Calculated properties

When the initial uptake of bis(tert-butylimido)bis(dimethylamido)molybdenum after the inhibitor (dimethylamino)trimethylsilane (100 Pa; a full layer wherever it stays) on bare TiN(100) versus amorphous SiO2 with 4.1 OH per nm² (P_prec = 10 Pa) is calculated with transition-state theory on optB88-vdW//r2SCAN+rVV10 (no better than guessing on published processes) (remark: r2SCAN+rVV10 missed its lab check on sticking probabilities; first steps on ideal surfaces, not a film's selectivity; one patch of a glass that a learned potential made; the slab has a lower form; this approach missed its lab check on selectivity; uptake on SiO2 is rough; uptake on TiN(100) may be too high), the base-10 logarithm of the TiN(100)-to-SiO2 uptake rate ratio at 150 °C is 26.7 and the base-10 logarithm of the TiN(100)-to-SiO2 uptake rate ratio at 250 °C is 23.9.
We ran r2SCAN+rVV10 on the Ru adatom on pseudomorphic 2 ML Pd/W(110) (remark: this method missed its lab check on metal adatoms; the adatom is metastable, as it's lower once it enters or rearranges the surface; the added element's arrangement is assumed) and found that its energy of adsorption from the free atom (negative for stable adsorption) is -4.568 eV.
We ran r2SCAN on TiN [Fm-3m, No. 225] (triaxial tension, σ1 = σ2 = σ3) (remark: run without spin, though a magnetic state lies lower at the highest stress; past the first instability in r2SCAN) and found that its length of the most stretched Ti–N bond at 6% mean linear strain is 2.243 Å, its length of the most stretched Ti–N bond at 8% mean linear strain is 2.285 Å, its length of the most stretched Ti–N bond at 10% mean linear strain is 2.327 Å, its length of the most stretched Ti–N bond at 12% mean linear strain is 2.370 Å, its length of the most stretched Ti–N bond at 14% mean linear strain is 2.412 Å and its length of the most stretched Ti–N bond at 16% mean linear strain is 2.454 Å.
When Pt on Si's site next to Sn on Si's site in diamond cubic Si [Fd-3m] (net spin 1 μB at charge +1 and 0 μB at charge 0) is calculated with DD-r2SCAN (remark: the spin is unsure; such values missed their lab check), the PL band width W(0 K) for electron capture by the +1 state is 0.11 eV and the FWHM at 0 K of the luminescence from hole capture by a centre of charge 0 is 0.10 eV.
We ran r2SCAN+rVV10 on tetragonal (P42/nmc) Hf0.5Zr0.5O2 with uncompensated O vacancies on 3.12% of the O sites (fully relaxed, single Hf16Zr16O62 SQS) and found that its ECN(Hf) is 6.5, its d_mean(Hf), bond length is 2.137 Å, its ECN(Zr) is 6.4, its d_mean(Zr), bond length is 2.158 Å, its ECN(O) is 3.3 and its d_mean(O), bond length is 2.147 Å.
We ran optB88-vdW//r2SCAN+rVV10 on MoCl5 adsorbed on dried amorphous SiO2, with strained, exposed Si and 1.4 free OH per nm² (1.45 nm² cell) (remark: not checked against measurements; one patch of a glass that a learned potential made; the slab has a lower form) and found that its adsorption energy for molecular (undissociated) adsorption, negative if favourable is -1.01 eV.
We ran rev-vdW-DF2 on the band of the bend of OH bonded to two Zr (the lower in wavenumber of 2 such; 2 modes per cell) at the reacting site before the step O-H* + HfCl4 → O-HfCl3* + HCl on hydroxylated monoclinic ZrO2(-111) slab carrying 4.5 bridging OH groups per square nanometer (1.3 nm² supercell) (remark: such values missed their lab check in r2SCAN+rVV10) and found that its intensity-weighted mean harmonic frequency is 699 cm-1.
When an O atom (bonded to 2 In and 1 Ga at 1.86 to 2.11 Å) (the higher in coupling of 2 such) in amorphous In-Ga-Zn oxide (In:Ga:Zn = 3:2:1) (defect-free, quenched sample 2) is calculated with r2SCAN (remark: such values missed their lab check; a learned potential made the glass), the NQCC C_Q for ¹⁷O is 5.54 MHz and the η (EFG) is 0.58.